Compound  Symmetry  Theory  Remark  Result  experiment
CaCuAs<sub>2</sub>  Pnma, #62  r2SCAN meta-GGA  -  ΔH<sub>f</sub> -0.68 eV atom⁻¹  -
RhPdGe  Pnma, #62  r2SCAN meta-GGA  -  D(E<sub>F</sub>) 0.47 per eV per atom  -
Y<sub>2</sub>Au<sub>4</sub>Zn  C2/m, #12  r2SCAN meta-GGA  -  CIE 1976 lightness 78; CIE a* -1; CIELAB b* 7; chroma C* 7  -
ordered CaSn<sub>0.5</sub>Ge<sub>0.5</sub>  P2<sub>1</sub>/m, #11  r2SCAN meta-GGA  -  ΔH<sub>f</sub> -0.74 eV atom⁻¹  -
HfTiCl6  P-31c  r2SCAN+U+rVV10  -  ΔH<sub>f</sub> -2.02 eV atom⁻¹  -
LaAuAl  Imm2, #44  r2SCAN meta-GGA  -  bulk resistivity times mean free path along the axis where the product is largest 24.9 ×10⁻¹⁶ Ω m²  -
CsTl<sub>2</sub>Zn<sub>2</sub>Cl<sub>7</sub>  R32, #155  r2SCAN+rVV10  -  zz component of the Cs electric-field-gradient tensor in its principal axis system -9.46 ×10²¹ V/m²; EFG asymmetry parameter η at the Cs site 0.00; absolute value of the nuclear quadrupole coupling constant of cesium 0.784 MHz; maximum cesium nuclear quadrupole resonance (NQR) frequency 0.168 MHz; zz component of the Tl electric-field-gradient tensor in its principal axis system -12.9 ×10²¹ V/m²; EFG asymmetry parameter η at the Tl site 0.00  -
Sr<sub>5</sub>Si<sub>2</sub>Bi  I4/mcm, #140  r2SCAN meta-GGA  -  modulus of rigidity (G) 25.8 GPa; elastic modulus (E) 61.9 GPa; Poisson's ratio (μ) 0.20; mass density 4.29 g/cm³; incompressibility K 33.8 GPa; universal anisotropic index 0.15  -
Zr6PdPt  I4/mmm  r2SCAN meta-GGA  -  zz component of the Pd electric-field-gradient tensor in its principal axis system -7.44 ×10²¹ V/m²; EFG asymmetry parameter η at the Pd site 0.00; absolute value of the nuclear quadrupole coupling constant of palladium 119 MHz; maximum palladium nuclear quadrupole resonance (NQR) frequency 35.6 MHz  -
MgScInBr<sub>6</sub>  P312, #149  r2SCAN+rVV10  -  ΔH<sub>f</sub> -1.57 eV atom⁻¹  -
SrMoO3  Ibam  r2SCAN+U  -  mass density 5.98 g/cm³  SrMoO3 (perovskite, Pm-3m): density 6.12 g/cm³ (from unit-cell volume)
Ca<sub>3</sub>Cu<sub>4</sub>Sn<sub>4</sub>  Immm, #71  r2SCAN meta-GGA  -  D(E<sub>F</sub>) 0.46 per eV per atom  -
LiSrAl3N4  P-1  r2SCAN shifted to the HSE06 gap  -  photon energy at which the direct absorption coefficient reaches 1 μm⁻¹ 4.72 eV; computed absorption edge offset above E<sub>g</sub> 0.63 eV; photon energy at which the direct absorption coefficient reaches 10 μm⁻¹ 5.15 eV; direct absorption coefficient at 589 nm 0.00 per μm; photovoltaic efficiency limit of a 0.5 μm film from direct optical transitions 0.0 %  -
La<sub>2</sub>NiIr  Amm2, #38  r2SCAN meta-GGA  metallic, and in good metals electrons carry most of the heat  Pugh's ductility index (B/G) 3.88; v<sub>l</sub> 3.28 km/s; shear wave velocity 1.44 km/s; average sound velocity 1.62 km/s; Debye temp. 169 K; minimum lattice thermal conductivity 0.42 W/m·K  -
RbHg<sub>2</sub>InF<sub>8</sub>  P-1, #2  r2SCAN with spin–orbit coupling  -  SOC-induced valence-band spin splitting 0.00 meV; spin-splitting parameter α of the valence band 0.00 eV Å; spin splitting of the conduction band 0.00 meV; CB spin-splitting coefficient α 0.00 eV Å  -
TaFe<sub>4</sub>Ni  F-43m, #216  r2SCAN meta-GGA  -  absolute value of the spin moment μ<sub>S</sub> at the Ta site (SOC included) 0.63 Bohr magnetons; absolute value of the spin moment μ<sub>S</sub> at the Fe site (SOC included) 2.45 Bohr magnetons; absolute value of the spin moment μ<sub>S</sub> at the Ni site (SOC included) 0.70 Bohr magnetons; net spin moment with SOC 9.16 μB per formula unit  -
LiSiB6  Cmce  HSE06 hybrid DFT  -  computed smallest direct band-gap energy E<sub>g</sub>,dir 2.90 eV; computed SOC-corrected band gap 2.36 eV  -
CsCuZrSeS<sub>2</sub>  Cmcm, #63  r2SCAN with spin–orbit coupling  -  SOC-induced valence-band spin splitting 0.00 meV; spin-splitting parameter α of the valence band 0.00 eV Å; spin splitting of the conduction band 0.00 meV; CB spin-splitting coefficient α 0.00 eV Å  -
C13H10N4O  P-1  r2SCAN meta-GGA  -  r2SCAN band gap without spin-orbit coupling 2.39 eV  -
fluoro-tremolite Ca<sub>2</sub>Mg<sub>5</sub>Si<sub>8</sub>O<sub>22</sub>F<sub>2</sub>  -  r2SCAN meta-GGA  -  mean Ca Bader volume 11.7 Å³; mean Mg Bader volume 4.5 Å³; mean Si Bader volume 2.8 Å³; mean O Bader volume 15.6 Å³; mean F Bader volume 15.0 Å³  -
barium platinate  C2/m, #12  r2SCAN meta-GGA  -  mean Ba Bader volume 22.7 Å³; mean Pt Bader volume 12.8 Å³; mean O Bader volume 12.5 Å³  -
Ca<sub>5</sub>Sn<sub>2</sub>Te<sub>2</sub>  Cmce, #64  HSE06 hybrid DFT  -  computed band gap 1.26 eV  -
CsScF4  Pmmn  r2SCAN meta-GGA  -  hole effective mass along the c axis 2.4 mₑ; hole effective mass along the b axis 16 mₑ; hole effective mass along the a axis 30 mₑ  -
BaMoF<sub>7</sub>  P2<sub>1</sub>/c, #14  r2SCAN+U  -  m*<sub>DOS</sub> (electrons) 26 mₑ; electron effective density of states (Nc) at room temperature 3.4e+21 per cm³; energy offset of the next same-spin conduction band 0.00 eV; separation between E<sub>c</sub>↑ and E<sub>c</sub>↓ 0.55 eV; hole effective mass m<sub>h</sub>* 45 mₑ; valence-band density-of-states effective mass 14 mₑ  -